formula  symmetry  case  functional  remark  result
monoclinic ZrO2  P21/c  C on O's site next to N on O's site, charge +2, spin 1/2, on the O site with 3 Zr at a mean 2.09 Å and the O site with 3 Zr at a mean 2.09 Å, about C1 symmetry, nucleus: O with 4 Zr at 2.13 to 2.29 Å, 2.61 Å from the atom with the most spin  DD-PBE0 on HSE06 geometries  -  isotropic hyperfine parameter a for ¹⁷O -11.3 MHz; uniaxial hyperfine constant b of the oxygen-17 nucleus (A∥ = a + 2b) -2.46 MHz; oxygen-17 quadrupole coupling constant (QCC) -0.93 MHz; Voronoi spin population of the atom 0.020 electrons
monoclinic hafnium oxide  -  H–W defect pair (H_i–W_Hf), charge -1, spin 1, about C1 symmetry, nucleus: O with 3 Hf at 2.07 to 2.16 Å and 1 W at 2.67 Å, 2.67 Å from the atom with the most spin  HSE  -  isotropic hyperfine parameter a for ¹⁷O -20.2 MHz; uniaxial hyperfine constant b of the oxygen-17 nucleus (A∥ = a + 2b) -3.09 MHz; oxygen-17 quadrupole coupling constant (QCC) 0.60 MHz; η_EFG 0.37; Voronoi spin population of the atom 0.060 electrons; site-projected net spin of s character (PAW sphere) 0.005 electrons
θ-Al2O3  C2/m  vacancy of Al next to interstitial H, charge 0, spin 1, on the Al site with 4 O at a mean 1.77 Å, about C1 symmetry, nucleus: O with 3 Al at 1.80 to 1.94 Å, 4.78 Å from the atom with the most spin  HSE  -  isotropic hyperfine parameter a for ¹⁷O -25.3 MHz; uniaxial hyperfine constant b of the oxygen-17 nucleus (A∥ = a + 2b) -37.9 MHz; oxygen-17 quadrupole coupling constant (QCC) -6.38 MHz; η_EFG 0.42; Voronoi spin population of the atom 0.459 electrons; site-projected net spin of s character (PAW sphere) 0.010 electrons
beta-gallium oxide  C2/m  Ti–Li defect pair (Ti_Ga–Li_Ga), charge +2, spin 3/2, on the Ga site with 4 O at a mean 1.84 Å and the Ga site with 6 O at a mean 2.00 Å, about Cs symmetry, nucleus: O with 3 Ga at 1.86 to 1.99 Å, 4.9 Å from the atom with the most spin, mean of 2 alike  HSE  the ground state is unsure  isotropic hyperfine parameter a for ¹⁷O -12.9 MHz; uniaxial hyperfine constant b of the oxygen-17 nucleus (A∥ = a + 2b) -8.48 MHz; oxygen-17 quadrupole coupling constant (QCC) 3.13 MHz; η_EFG 0.02; Voronoi spin population of the atom 0.144 electrons; site-projected net spin of s character (PAW sphere) 0.006 electrons